Simulation summary

crystal  case  functional  remark  E<sub>mix</sub> (reference: MoS<sub>2</sub> and MoSe<sub>2</sub> sheets of the same type) [meV atom⁻¹]
Mo<sub>3</sub>Se<sub>5</sub>S  2D form  Stillinger-Weber (force field)  doubtful: the cell and its end members may not have kept one structure  5.779